Calculated properties

We ran mBEEF on a film, in (101̄0) orientation, of AlSiO₃ (thickness t ≈ 8 Å (ordered-cell indices), Se substitution at the outermost O sites) and found that its ionization energy is 5.4 eV.

When the (10-10) surface of CdHgS2 in R-3m (7.1 Å film) is calculated with r2SCAN+D3(BJ), the ionization energy is 5.2 eV.

We ran GGA-PBEsol on the (001) surface of CsHg2GaSe4 in I222 (13.7 Å film) and found that its ionization energy is 5.6 eV.

We ran HSE on Nb₂Fe₂O₇ (010) in C2/m, No. 12 (8.1 Å thick layer) (remark: doubtful: this k-mesh is coarse for a metal) and found that its ionization energy is 6.3 eV.

We ran r²SCAN on NiY₂F₈ (001) in C2/m, No. 12 (8.6 Å thick layer) and found that its ionization energy is 5.9 eV.

We ran LDA on CaO₂ (001) in Immm, No. 71 (11.4 Å thick layer) and found that its ionization energy is 4.1 eV.

We ran r²SCAN on the (11-20) surface of La2LuScO6 in P-6m2 (3.8 Å film) and found that its ionization energy is 5.2 eV.

We ran r2SCAN+SOC on GaMgNO (100) in Pca2₁, No. 29 (11.2 Å thick layer) and found that its ionization energy is 5.2 eV.

We ran r2SCAN+rVV10 on I substituting for Cl in a sheet of TlOCl (1 in 8) (remark: doubtful) and found that its ionization energy is 7.5 eV.

We ran r²SCAN on LiO (110) in Pnma, No. 62 (7.9 Å thick layer) and found that its ionization energy is 4.8 eV.

When MoLuO₄Cl (001) in P1̄, No. 2 (13.0 Å thick layer) is calculated with HISS+SOC, the ionization energy is 9.5 eV.

We ran r²SCAN on the (100) surface of LuAgTe2 in P-421m (13.7 Å film) and found that its ionization energy is 5.6 eV.

We ran r2SCAN+rVV10 on the (11-20) surface of KIrF6 in R-3m (7.6 Å film) and found that its ionization energy is 7.4 eV.

We ran LDA on a neutral Sb-on-Sc antisite (site 1 of 2) in a sheet of Sc2Bi2Sb2Te9 (30-atom cell) (remark: doubtful) and found that its ionization energy is 5.5 eV.

When Mg₂BaO₃ (100) in Immm, No. 71 (5.3 Å thick layer) is calculated with GGA-PBEsol, the ionization energy is 4.0 eV.

When the (110) surface of TlCuHfS3 in Cmcm (7.1 Å film) is calculated with GGA-PBEsol, the ionization energy is 5.2 eV.

When Al₄GaP₂As₃ (100) in Imm2, No. 44 (7.9 Å thick layer) is calculated with GGA-PBEsol, the ionization energy is 5.4 eV.

We ran HSE on the (101) surface of FeIn2Se4 in I-42m (5.1 Å film) (remark: doubtful: this k-mesh is coarse for a metal) and found that its ionization energy is 6.4 eV.

We ran GGA-PBEsol on K₃H₂F (100) in Immm, No. 71 (9.7 Å thick layer) and found that its ionization energy is 3.5 eV.

We ran r²SCAN on Ga₅PAs₃Sb (112̄0) in R3m, No. 160 (6.1 Å thick layer) and found that its ionization energy is 5.2 eV.

We ran HSE on a two-dimensional crystal of Ge₈Se₃STe₄ (remark: doubtful) and found that its ionization energy is 4.3 eV.

We ran HSE on Cu₂CeLiP₂ (112̄0) in P3̄m1, No. 164 (4.0 Å thick layer) and found that its ionization energy is 3.6 eV.

We ran vdW-DF-C09 on a neutral Pt-on-S antisite in a sheet of PtS2 (36-atom cell) (remark: doubtful) and found that its ionization energy is 6.1 eV.

When the (11-20) surface of IrF3 in R-3c (7.4 Å film) is calculated with r²SCAN, the ionization energy is 7.2 eV.